Calculated properties

Compound  Symmetry  Case  Functional  Result
SrMg3Si3  Cmcm  (110) surface, ending in Sr over Mg  r2SCAN  perpendicular relaxation of the outermost strontium atoms away from the slab's central plane -0.15 angstrom
La3Ti2O7 (101)  I4/mmm, tetragonal  top layer a half layer of La, then O, La and O  r2SCAN  perpendicular relaxation of the outermost lanthanum atoms away from the slab's central plane -0.41 angstrom
ErMg2 (10-11)  P6_3/mmc, hexagonal  top layer a half layer of Mg, then 2 Mg  r2SCAN  perpendicular relaxation of the outermost magnesium atoms away from the slab's central plane -0.29 angstrom
C14 YMg2 (10-10)  -  top layer a half layer of Mg, then 2 Mg and Y2Mg  r2SCAN  perpendicular relaxation of the outermost magnesium atoms away from the slab's central plane -0.27 angstrom